Calculated properties

Compound; Symmetry; System; Method; Remark; Result
monoclinic AgCdInSe3(010); #8; 4.3 Å film; vdW-DF3-opt2; -; theoretical lowest direct bandgap 1.343 eV
tetragonal FePt3; #123; Sn_Pt (site 2 of 2), 1 in 24; r²SCAN; -; "electronic DOS in a window of about ±0.4 eV centered on the Fermi energy 0.660 states/eV per atom; spin polarization around the Fermi energy 3.05 %; total spin moment per cell 0.359 Bohr magnetons; highest spin moment of any atom 3.636 Bohr magnetons"
Ta5Nb2MoC8; C2/m; neutral C vacancy (next to 2 Nb and 4 Ta), 32-atom cell; r²SCAN; -; "mean outward NN displacement Δr around the defect 0.043 Å; greatest distance moved by any host atom 0.117 Å"
tetragonal Hf2IrSi2(100); #127; 9.3 Å film; r²SCAN+SOC; doubtful; electronic DOS in a window of about ±0.2 eV centered on the Fermi energy 0.349 states/eV per atom
Sc2RuNi; Fm-3m; neutral Ni-on-Ru antisite, 32-atom cell, from the pure elements; r²SCAN; -; energy of formation 0.47 eV
Sr3CaO4; Pm-3m; neutral Ca-on-Sr antisite, 32-atom cell; DD-r²SCANH; -; "theoretical largest spacing between adjacent energy levels near the Fermi level 6.239 eV; theoretical energy of the lowest unoccupied state relative to the highest occupied state 6.239 eV"
orthorhombic RbInPo(001); #63; 8.3 Å film; HSE06; -; EA 2.75 eV
hexagonal La2RuIr3; #194; In_Ir, 16.7% In; r²SCAN; -; "unit-cell parameter a 5.523 Å; c 9.029 Å; mean distance between the dopant and its 6 nearest neighbours 2.768 Å; ΔV/V (per-atom volumes) 3.784 %"
tetragonal Mg8Bi(100); #139; 9.7 Å film; PBEsol; -; surface energy per unit area 0.74 J m⁻²
orthorhombic MgCu2O4; #74; neutral Li_i, 28-atom cell; r²SCAN; -; greatest distance moved by any host atom 1.668 Å
tetragonal Ru3CoNiAl5; #99; neutral N_i, 40-atom cell, from the pure elements; vdW-DF-cx; doubtful: it includes the strain energy of another functional's geometry; energy of formation 0.83 eV
tetragonal CaPd12Sn3; #123; Pb_Sn (site 2 of 2), 1 in 6; HSE06; -; electronic DOS in a window of about ±0.4 eV centered on the Fermi energy 0.284 states/eV per atom
monoclinic Hf3PtS4Se4; #8; neutral V_Se (site 3 of 4), 24-atom cell; rev-vdW-DF2; -; theoretical energy of the lowest unoccupied state relative to the highest occupied state 0.000 eV
tetragonal Ta4NbMo5; #123; -; r²SCAN+D3(BJ)-ATM+SOC; -; electronic DOS in a window of about ±0.2 eV centered on the Fermi energy 0.658 states/eV per atom
monoclinic Zr2NiCu(001); #11; 17.8 Å film; vdW-DF3-opt1; doubtful: it includes the strain energy of another functional's geometry; surface energy per unit area 2.19 J m⁻²
monoclinic SbSe; #12; neutral V_Sb, 36-atom cell, Sb-rich; mBEEF; doubtful: it includes the strain energy of another functional's geometry; energy of formation 0.47 eV